Computed values

r²SCAN+rVV10 run on Cd₃AsI₃ (Pm) finished: average QTAIM charge of Cd = 0.68 e, average QTAIM charge of As = -0.71 e, average QTAIM charge of I = -0.45 e
r2SCAN meta-GGA run on Sc₁₁Ge₁₀ (scandium germanide) (I4/mmm) finished: average QTAIM charge of Sc = 1.50 e, average QTAIM charge of Ge = -1.65 e
r2SCAN meta-GGA run on intermetallic Zr₃Cu (Imm2) finished: average QTAIM charge of Zr = 0.49 e, average QTAIM charge of Cu = -1.48 e
r2SCAN meta-GGA run on intermetallic Ni₂Ru₂Ir₅ (P-1) finished: average QTAIM charge of Ni = 0.25 e, average QTAIM charge of Ru = 0.23 e, average QTAIM charge of Ir = -0.19 e
r²SCAN+rVV10 run on Cs2CeP2S7 (C2) finished: average QTAIM charge of Cs = 0.83 e, average QTAIM charge of Ce = 1.93 e, average QTAIM charge of P = 1.49 e, average QTAIM charge of S = -0.94 e
r²SCAN+rVV10 run on intermetallic Sr₂Pd₃Bi₅ (Cmc2₁) finished: average QTAIM charge of Sr = 1.36 e, average QTAIM charge of Pd = -0.68 e, average QTAIM charge of Bi = -0.13 e
r²SCAN+rVV10 run on La₃RhSe₂ (lanthanum rhodium selenide) (I4/mmm) finished: average QTAIM charge of La = 1.52 e, average QTAIM charge of Rh = -1.75 e, average QTAIM charge of Se = -1.41 e
r²SCAN+rVV10 run on Cs₆H₄S (Cmcm) finished: average QTAIM charge of Cs = 0.75 e, average QTAIM charge of H = -0.76 e, average QTAIM charge of S = -1.47 e
r2SCAN meta-GGA run on SrLaGa3 (Cmcm) finished: average QTAIM charge of Sr = 1.30 e, average QTAIM charge of La = 1.48 e, average QTAIM charge of Ga = -0.92 e
r2SCAN meta-GGA run on Hf₂NiAs₂ (hafnium nickel arsenide) (P6₃/mmc) finished: average QTAIM charge of Hf = 1.69 e, average QTAIM charge of Ni = -0.54 e, average QTAIM charge of As = -1.43 e
r²SCAN+U run on YMnW2O8 (P1) finished: average QTAIM charge of Y = 2.32 e, average QTAIM charge of Mn = 1.56 e, average QTAIM charge of W = 3.00 e, average QTAIM charge of O = -1.23 e
r²SCAN+rVV10 run on Sr2InSbSe5 (Cmc21) finished: average QTAIM charge of Sr = 1.53 e, average QTAIM charge of In = 1.09 e, average QTAIM charge of Sb = 1.02 e, average QTAIM charge of Se = -1.04 e
r2SCAN meta-GGA run on EuPtGe₃ (europium platinum germanide) (I4mm) finished: average QTAIM charge of Eu = 1.40 e, average QTAIM charge of Pt = -1.21 e, average QTAIM charge of Ge = -0.06 e
r2SCAN meta-GGA run on intermetallic Eu₂CdTl (Fm-3m) finished: average QTAIM charge of Eu = 1.16 e, average QTAIM charge of Cd = -0.97 e, average QTAIM charge of Tl = -1.36 e
r²SCAN+rVV10 run on Ag2PbGeSe4 (I222) finished: average QTAIM charge of Ag = 0.32 e, average QTAIM charge of Pb = 1.06 e, average QTAIM charge of Ge = 1.02 e, average QTAIM charge of Se = -0.68 e
r2SCAN meta-GGA run on intermetallic Fe₂HfSn (Fm-3m) finished: average QTAIM charge of Fe = -0.47 e, average QTAIM charge of Hf = 1.25 e, average QTAIM charge of Sn = -0.30 e
r2SCAN meta-GGA run on YNi5P3 (Cmcm) finished: average QTAIM charge of Y = 1.78 e, average QTAIM charge of Ni = 0.04 e, average QTAIM charge of P = -0.66 e
r2SCAN meta-GGA run on Ti₄CuN₂ (titanium copper nitride) (Cmcm) finished: average QTAIM charge of Ti = 1.38 e, average QTAIM charge of Cu = -1.70 e, average QTAIM charge of N = -1.91 e
r2SCAN meta-GGA run on YMgAu2Ga2 (P-3m1) finished: average QTAIM charge of Y = 1.78 e, average QTAIM charge of Mg = 1.62 e, average QTAIM charge of Au = -1.64 e, average QTAIM charge of Ga = -0.06 e
r²SCAN+rVV10 run on Rb₂SnI₅ (rubidium tin iodide) (Cm) finished: average QTAIM charge of Rb = 0.85 e, average QTAIM charge of Sn = 1.04 e, average QTAIM charge of I = -0.55 e
r2SCAN meta-GGA run on La₂C₂O (C2/c) finished: average QTAIM charge of La = 1.80 e, average QTAIM charge of C = -1.08 e, average QTAIM charge of O = -1.44 e
r2SCAN meta-GGA run on intermetallic Zr₂Zn₂In (P4/mbm) finished: average QTAIM charge of Zr = 1.28 e, average QTAIM charge of Zn = -1.04 e, average QTAIM charge of In = -0.48 e
r2SCAN meta-GGA run on Ca3V2Cu2P4 (P-3m1) finished: average QTAIM charge of Ca = 1.42 e, average QTAIM charge of V = 1.03 e, average QTAIM charge of Cu = -0.10 e, average QTAIM charge of P = -1.53 e
r²SCAN+rVV10 run on KTl₂OsBr₈ (potassium thallium osmium bromide) (P2/m) finished: average QTAIM charge of K = 0.86 e, average QTAIM charge of Tl = 0.72 e, average QTAIM charge of Os = 1.17 e, average QTAIM charge of Br = -0.43 e
r²SCAN+rVV10 run on C11H10AuCl4N (P-1) finished: average QTAIM charge of N = -1.35 e, average QTAIM charge of H = 0.14 e, average QTAIM charge of Au = 0.84 e, average QTAIM charge of C = 0.08 e, average QTAIM charge of Cl = -0.42 e
r2SCAN meta-GGA run on intermetallic SrMg₂AuGa (I4mm) finished: average QTAIM charge of Sr = 1.39 e, average QTAIM charge of Mg = 1.39 e, average QTAIM charge of Au = -2.33 e, average QTAIM charge of Ga = -1.83 e
r²SCAN+rVV10 run on Tl8HgS4 (R-3m) finished: average QTAIM charge of Tl = 0.50 e, average QTAIM charge of Hg = -0.12 e, average QTAIM charge of S = -0.97 e
r2SCAN meta-GGA run on LuFe₅P₃ (lutetium iron phosphide) (Pnma) finished: average QTAIM charge of Lu = 1.67 e, average QTAIM charge of Fe = 0.41 e, average QTAIM charge of P = -1.23 e
r²SCAN+rVV10 run on Rb₃NdAc₂S₆ (rubidium neodymium actinium sulfide) (C2/m) finished: average QTAIM charge of Rb = 0.80 e, average QTAIM charge of Nd = 1.97 e, average QTAIM charge of Ac = 2.06 e, average QTAIM charge of S = -1.42 e
r2SCAN meta-GGA run on YFeNi2 (R-3m) finished: average QTAIM charge of Y = 1.57 e, average QTAIM charge of Fe = -0.06 e, average QTAIM charge of Ni = -0.75 e
r2SCAN meta-GGA run on intermetallic MgNbPd₄ (C2/m) finished: average QTAIM charge of Mg = 1.59 e, average QTAIM charge of Nb = 1.26 e, average QTAIM charge of Pd = -0.71 e
r2SCAN meta-GGA run on Li₃CuF₆ (lithium copper fluoride) (Pna2₁) finished: average QTAIM charge of Li = 0.92 e, average QTAIM charge of Cu = 1.76 e, average QTAIM charge of F = -0.75 e